| formula | symmetry | system | theory | remark | result |
|---|---|---|---|---|---|
| amorphous phase of HfSiO4 | - | reaction Hf-O + HBr → Hf-Br + H-O of one molecule with one Hf-O bond, at one 1.95 Å bond picked for a low product, with the attacked Hf bonded to 6 O, and the leaving O to 2 Hf at an angle of 107° to the bond | r²SCAN+rVV10 | this method missed its lab check on reaction energies; a learned potential made the glass; other bonds change too; the search is unsure in glasses with a metal; the molecule splits at another bond first; the attacked bond doesn't fully break | reaction energy (from the free gas and the empty glass, negative if favourable) -1.38 eV |
| amorphous indium gallium zinc oxide with an atomic ratio of In:Ga:Zn = 1:1:4 | - | In atom (neighbours O at 2.06, 2.11, 2.13, 2.25, 2.29 and 2.62 Å; nearest metal Ga at 2.92 Å; 5.06 Å from the defect) at an O vacancy holding one H (charge 0; as H on metal; the missing O was bonded to 2 Ga and 2 Zn; nearest metals Ga at 1.8 Å, Zn at 1.8 Å, Zn at 2.5 Å, Ga at 2.6 Å and Zn at 3.3 Å) | HSE06 on r²SCAN geometries | a learned potential made the glass; it may ionize in a larger cell; this form is never the stable one in HSE06 | net s spin on the atom (in its PAW sphere) 0.003 electrons; net p spin on the atom (in its PAW sphere) 0.001 electrons; net d spin on the atom (in its PAW sphere) 0.000 electrons |
| polar orthorhombic (Pca21) Hf0.25Zr0.75O2 with Al on 12.5% of the cation sites and compensating vacancies on 3.12% of the O sites | - | stress-free, one quasi-random Zr21Hf7Al4O62 cell, single domain, axis 1 the long one and 3 along the polarization as counted from fluorite | r²SCAN+rVV10 | not checked against measurements; a more distorted form of the stress-free polar phase is lower | piezoelectric constant d31 -5.7 pm/V; piezoelectric constant d32 -2.5 pm/V; piezoelectric constant d15 -2.9 pm/V; piezoelectric constant d24 6.8 pm/V |
| clean iridium (111) surface | - | ordered monolayer of the alcohol C10H5F17O (R-OH → RO* + ½ H2, R = 1H,1H,2H,2H-perfluorodecyl) | rev-vdW-DF2 | not checked against measurements; a thicker slab probably binds a little more strongly; a small difference, which magnifies errors | reaction energy per added molecule (on going from 2.24 to 2.62 per nm², negative if favourable) -0.6 eV; reaction energy per added molecule (on going from 2.62 to 3.14 per nm², negative if favourable) -0.9 eV |
| Nb at the Rh(111)/α-quartz SiO2(0001) coincidence interface with O-terminated SiO2 | - | one solute atom per 0.81 nm², matched at 13:4 surface cells, rotated by 13.9°, SiO2 strained by -1.5% and -1.5% | r²SCAN | not checked against measurements; an idealized interface, with no sites tried inside the SiO2; may depend strongly on the coverage; the host has moments that may be an artifact; the fracture surfaces are metastable; the bare oxygen-rich face may have a lower form | free-surface segregation energy from a substitutional site in bulk Rh (negative if bound) (solute on the Rh fracture surface) -0.12 eV |
| bare Rh(111) surface | - | N atom (bonded to 2 C and Ta; one of 2 alike) of intact adsorbed Ta(NMe2)5, coverage 1.01 per nm² | r²SCAN ΔSCF on r²SCAN+rVV10 geometries | not checked against measurements; at best metastable, as a reacted form is lower; the hole is probably overscreened in this small cell; a charge-transfer final state, so the main line may lie higher | core-level N 1s binding-energy shift (relative to N bonded to 2 C and Ta in gaseous Ta(NMe2)5, a mean over 5 such atoms, after adding the adsorbate-free surface's work function) 0.08 eV; final-state (screening) part of the N 1s shift (relative to N bonded to 2 C and Ta in gaseous Ta(NMe2)5, a mean over 5 such atoms, after adding the adsorbate-free surface's work function) -1.74 eV |
| an O vacancy near the interface of amorphous Y2O3 on amorphous SiO2 | - | 0.7 Å into the amorphous Y2O3 from interface 1, total charge 0, reaction: the O vacancy + H2 → 2 H on its cations | r²SCAN+rVV10 | one path at one site in one model; the H2 is bound to the site; not checked against measurements | energy of the transition state relative to the neutral site alone and H2 in the gas 0.72 eV; energy of the final state relative to the neutral site alone and H2 in the gas -0.50 eV |
| cubic C | Fd-3m | substitutional Si on the C site at the Lomer dislocation core, Burgers vector 1/2⟨110⟩, line along ⟨110⟩, glide plane (001), core structure: 5/7 ring, one defect per 10.1 Å of line | HSE06 on r²SCAN geometries | not checked against measurements; the crystal between the cell's cores is strongly sheared | most stable charge state (at the core, Fermi level at mid-gap) 0.00 e; most stable charge state (in the bulk, Fermi level at mid-gap) 0.00 e |
| As-substituted ZnO (P63mc, Zn-site dopant fraction 2.78%, dopant concentration 1.2×10²¹ cm⁻³) | - | periodic array of neutral dopants, at the undoped r2SCAN lattice, site symmetry m, no spin-orbit coupling | r²SCAN | the same calculation in HSE06 missed its lab check; another form is close in energy, and other methods may prefer it | Fermi level above the valence band edge 2.487 eV; rise of the absorption edge 1.392 eV; optical effective mass of the electrons 0.512 m_e; unscreened plasma energy 1.78 eV |
| metal-insulator-metal stack of monoclinic (010) HfO2 with (001) TiN electrodes | - | added C atom (bonded to 5 Ti at 2.04 to 2.16 Å; in the electrode's outer plane) at C on N's site (in the electrode's outer plane) in a stack | PBEsol ΔSCF on r²SCAN geometries | atoms' shifts narrowly missed their lab check; one small model of the interface; the stack has a lower, rebuilt form; the oxide's binding energies are probably too high | core-level C 1s binding energy (from the Fermi level, calibrated to one measured line) 282.26 eV |
| RuCl2(CO)3 + HCOOH → Ru(HCOO)Cl(CO)3 + HCl (gas-phase protonolysis) | - | - | transition-state theory with Eckart tunneling on CCSD(T)//ωB97X-D3(BJ) | the same calculation in ωB97M-V missed its lab check on rates; overstated, as the saddle lies below the reactants; its basis overbinds saddles with such heavy atoms, so the barrier is probably too low | log10 of the rate constant in cm³ molecule⁻¹ s⁻¹ (100 °C, high-pressure limit) -10.3; log10 of the rate constant in cm³ molecule⁻¹ s⁻¹ (200 °C, high-pressure limit) -11.3; log10 of the rate constant in cm³ molecule⁻¹ s⁻¹ (300 °C, high-pressure limit) -11.9; log10 of the rate constant in cm³ molecule⁻¹ s⁻¹ (400 °C, high-pressure limit) -12.3 |
| monoclinic HfO2 | P21/c | Ti on Hf's site next to interstitial N, net spin 1 μB at charge +2 and 0 μB at charge +1 | DD-r²SCAN | - | transition level above valence band (+2/+1) 2.40 eV; transition level below conduction band (+2/+1) 4.18 eV |